Calculated properties

r²SCAN predicts that an O atom (bonded to 3 In and 1 Ga; 3.51 Å from the defect) at interstitial H (charge +1; as a hydroxyl; nearest metals Ga at 2.5 Å, Zn at 2.6 Å, Zn at 2.7 Å, In at 2.7 Å and Zn at 3.1 Å) in a-InGaZnO4 (remark: such values missed their lab check; a learned potential made the glass) has a ¹⁷O quadrupolar coupling constant C_Q of -2.75 MHz and an asymmetry parameter η of the electric field gradient tensor of 0.74.